Relaxed structures from a DFT study of the gas-phase abstraction Rh(Me-amd)(CO)2 + NH2 → Rh(CH3NC(CH2)NCH3)(CO)2 + NH3; Me-amd: N,N'-dimethylacetamidinate

They can include metastable forms and fragments. Learned potentials proposed many of the starting structures.

The reactants' complex (6 C, 11 H, 3 N, 2 O and 1 Rh atoms, doublet), relaxed in ωB97X-D3(BJ):
23
pbc="F F F"
Rh 0.157 -0.342 -1.704
C 2.379 -0.527 0.655
H 3.094 -1.029 -0.013
H 2.958 0.16 1.296
H 1.919 -1.295 1.303
N 1.409 0.187 -0.148
C 0.424 0.896 0.399
C 0.301 1.204 1.862
H 1.286 1.244 2.345
H -0.29 0.403 2.334
H -0.217 2.159 2.022
N -0.484 1.225 -0.519
C -1.783 1.748 -0.155
H -2.37 1.044 0.464
H -1.696 2.699 0.398
H -2.355 1.954 -1.071
C -1.259 -0.496 -2.916
O -2.151 -0.57 -3.626
C 1.082 -1.784 -2.454
O 1.667 -2.672 -2.873
N -1.29 -1.817 1.136
H -0.998 -1.674 0.157
H -1.782 -2.72 1.112
